Q: What does r2SCAN+D4 give for a two-dimensional (2D) nanosheet of SiSe (#36) (1-layer-thick film)?
A: The cleavage energy is 0.23 J m-2.

Q: What does DFT-r2SCAN give for La3ScN2O3 (#8)?
A: The average volume per atom is 17.7 Å^3/atom.

Task: estimate the DFT-PBEsol result for ZnCd4Se5 (I-4).
Answer: average volume per atom 26.9 Å^3/atom

Task: estimate the DFT-HSE06 result for the (11-20) surface of In3Ga2As4Sb (R3m) (6.4 Å film).
Answer: E_vac − E_VBM 5.28 eV

Q: What does PET-OMat-S (machine-learned potential) give for MoGeSi (#129)?
A: The ΔHf is -0.29 eV per atom.

Task: estimate the DFT-HSE06 result for the (100) facet of RuFeSi (#63) (t_film = 5.7 Å) (remark: doubtful).
Answer: WF 4.95 eV

Q: What does DFT-PBEsol give for Ru2Rh3Co5 (#156)?
A: The ΔHf is 0.09 eV per atom.

Q: What does r2SCAN-L give for the (001) facet of Al2MoO6 (#136) (t_film = 12.9 Å)?
A: The E_vac − E_VBM is 5.19 eV.